According to r2SCAN+rVV10, TiS [P63/mmc] has a ρ_calc of 4.52 g/cm^3, an E_hull (compound itself excluded from the hull) of 66 meV per atom, a cohesive energy (E_coh) of 5.63 eV atom⁻¹ and a DOS at the Fermi level of 0.69 per eV per atom. Measurements on it find a density of 4.46 g/cm³ (hexagonal, theoretical density).
According to r2SCAN meta-GGA, K2VS2F [P2/m] has a ρ_calc of 2.08 g/cm^3, an E_hull (compound itself excluded from the hull) of 101 meV per atom and a cohesive energy (E_coh) of 3.98 eV atom⁻¹.
According to r2SCAN+U, monoclinic La₂Ni₂O₅ [C2/c] has a ρ_calc of 6.89 g/cm^3 and an E_hull (compound itself excluded from the hull) of 92 meV per atom.
According to r2SCAN+rVV10, CsNd3Se4 [P63/mmc] has a ρ_calc of 6.10 g/cm^3, an E_hull (compound itself excluded from the hull) of 6 meV per atom and a DOS at the Fermi level of 0.36 per eV per atom.
According to r2SCAN meta-GGA, D019 Fe₃Ga has a ρ_calc of 8.11 g/cm^3, an E_hull (compound itself excluded from the hull) of 39 meV per atom, a cohesive energy (E_coh) of 4.29 eV atom⁻¹ and a DOS at the Fermi level of 0.48 per eV per atom.
According to r2SCAN meta-GGA, hexagonal Ta₄GaC₃ [P6₃/mmc] has a ρ_calc of 13.58 g/cm^3, an E_hull (compound itself excluded from the hull) of -8 meV per atom, a cohesive energy (E_coh) of 7.85 eV atom⁻¹ and a DOS at the Fermi level of 0.30 per eV per atom.
At the r2SCAN meta-GGA level, CuHg2BSe4 [I-4] shows a ρ_calc of 7.33 g/cm^3, an E_hull (compound itself excluded from the hull) of 39 meV per atom and a cohesive energy (E_coh) of 2.84 eV atom⁻¹.
At the optB86b-vdW level, rhombohedral K₂Mg(CO₃)₂ (potassium magnesium carbonate) [R3̄m] shows a ρ_calc of 2.80 g/cm^3 and an E_hull (compound itself excluded from the hull) of -11 meV per atom. In experiments on K2Mg(CO3)2 (R-3m), the density is 2.671 g/cm³ (single crystal).
At the r2SCAN+rVV10 level, Cu2CdSnTe4 [I-42m] shows a ρ_calc of 6.07 g/cm^3, an E_hull (compound itself excluded from the hull) of 12 meV per atom and a cohesive energy (E_coh) of 3.13 eV atom⁻¹. In experiments on it, the density is 6.1318 g/cm³ (tetragonal, calculated from lattice parameters, X-ray diffraction).
At the r2SCAN meta-GGA level, orthorhombic Co₄Ir₅ [Immm] shows a ρ_calc of 17.15 g/cm^3, an E_hull (compound itself excluded from the hull) of 71 meV per atom, a cohesive energy (E_coh) of 5.99 eV atom⁻¹ and a DOS at the Fermi level of 1.04 per eV per atom.
According to r2SCAN+U, Sr2V3O9 [Cc] has a ρ_calc of 4.23 g/cm^3 and an E_hull (compound itself excluded from the hull) of -6 meV per atom.
According to r2SCAN+U, tetragonal LiSrTaF₈ [I4̄] (without spin polarization) has a ρ_calc of 4.87 g/cm^3.
According to rev-vdW-DF2, trigonal NdPa₂O₆ [P3̄m1] has a ρ_calc of 9.48 g/cm^3, an E_hull (compound itself excluded from the hull) of 6 meV per atom and a DOS at the Fermi level of 0.72 per eV per atom.
According to r2SCAN meta-GGA, monoclinic ScTa₅C₅ [C2/m] has a ρ_calc of 12.65 g/cm^3, an E_hull (compound itself excluded from the hull) of 28 meV per atom, a cohesive energy (E_coh) of 8.16 eV atom⁻¹ and a DOS at the Fermi level of 0.27 per eV per atom.
At the r2SCAN+rVV10 level, trigonal CaMg₅Sb₄ [P3̄m1] shows a ρ_calc of 3.99 g/cm^3, an E_hull (compound itself excluded from the hull) of 5 meV per atom and a cohesive energy (E_coh) of 2.93 eV atom⁻¹.
According to r2SCAN meta-GGA, cubic Mg₁₆TiAl₁₂ [I4̄3m] (without spin polarization) has a ρ_calc of 2.26 g/cm^3, a cohesive energy (E_coh) of 2.62 eV atom⁻¹ and a DOS at the Fermi level of 0.436 per eV per atom.
According to r2SCAN meta-GGA, galena (lead sulfide) [Fm3̄m] has a ρ_calc of 7.45 g/cm^3, an E_hull (compound itself excluded from the hull) of -367 meV per atom and a cohesive energy (E_coh) of 3.55 eV atom⁻¹. In the lab, PbS (Fm-3m) shows a density of 7.5 g/cm³ (300 K) and a cohesive energy of 574.2 kJ/mol, or 2.976 eV per atom (298.15 K, atomisation enthalpy at 298 K).
At the r2SCAN meta-GGA level, DyNi3Be2 [P6/mmm] shows a ρ_calc of 8.17 g/cm^3, an E_hull (compound itself excluded from the hull) of -22 meV per atom and a DOS at the Fermi level of 0.42 per eV per atom.
According to r2SCAN meta-GGA, cubic MgHf₃N₄ [Pm3̄m] has a ρ_calc of 11.36 g/cm^3, an E_hull (compound itself excluded from the hull) of -18 meV per atom, a cohesive energy (E_coh) of 6.87 eV atom⁻¹ and a DOS at the Fermi level of 0.14 per eV per atom.
According to r2SCAN meta-GGA, tetragonal LaCoNiAs₂ [I4̄m2] (without spin polarization) has a ρ_calc of 7.72 g/cm^3, a cohesive energy (E_coh) of 4.57 eV atom⁻¹ and a DOS at the Fermi level of 1.16 per eV per atom.
According to r2SCAN meta-GGA, tetragonal Th₂Sb₃Se [P4mm] has a ρ_calc of 8.80 g/cm^3, an E_hull (compound itself excluded from the hull) of -8 meV per atom, a cohesive energy (E_coh) of 4.87 eV atom⁻¹ and a DOS at the Fermi level of 0.21 per eV per atom.
At the GGA-PBEsol level, YZr2N3 [I4/mmm] shows a ρ_calc of 6.93 g/cm^3, an E_hull (compound itself excluded from the hull) of 42 meV per atom and a DOS at the Fermi level of 0.26 per eV per atom.
According to r2SCAN meta-GGA, orthorhombic ScNbB₃ [Cmcm] has a ρ_calc of 5.38 g/cm^3, an E_hull (compound itself excluded from the hull) of 26 meV per atom, a cohesive energy (E_coh) of 6.67 eV atom⁻¹ and a DOS at the Fermi level of 0.29 per eV per atom.
At the r2SCAN+rVV10 level, rhombohedral ZnAlAsSe [R3m] shows a ρ_calc of 4.53 g/cm^3, an E_hull (compound itself excluded from the hull) of 1 meV per atom and a cohesive energy (E_coh) of 3.51 eV atom⁻¹.